{"compound": "interstitial H in a-InGaZnO4 at a reduced density of 5.53 g/cm³", "system": "mean over samples, Fermi level at the conduction band minimum, against ½H2", "method": "HSE06", "remark": "a learned potential made the glass; the activation energy is too high, to judge by measurements", "lowest formation energy plus long-range migration barrier (charge +1) [eV]": 0.34}
{"compound": "interstitial H in amorphous In-W-Zn oxide (In:W:Zn = 3:1:2)", "system": "155-atom sample no. 5, Fermi level at the conduction band minimum, against ½H2", "method": "DD-PBE0", "remark": "a learned potential made the glass; the activation energy is too high, to judge by measurements on In-Ga-Zn oxides", "lowest formation energy plus long-range migration barrier (charge +1) [eV]": 1.03}
{"compound": "interstitial hydrogen in amorphous indium zinc oxide (In:Zn = 5:1)", "system": "174-atom cell, configuration 4, Fermi energy at the conduction band edge, ½H2 reference", "method": "HSE06 (relaxed in HSE06)", "remark": "a learned potential made the glass; the activation energy is too high, to judge by measurements", "lowest formation energy plus long-range migration barrier (charge +1) [eV]": -0.26}
{"compound": "H_i in a-In-Sn-Zn-O (In:Sn:Zn = 3:1:2)", "system": "mean over samples, Fermi level at the conduction band minimum, against ½H2", "method": "DD-PBE0", "remark": "a learned potential made the glass; the activation energy is too high, to judge by measurements on In-Ga-Zn oxides", "lowest formation energy plus long-range migration barrier (charge +1) [eV]": 0.16}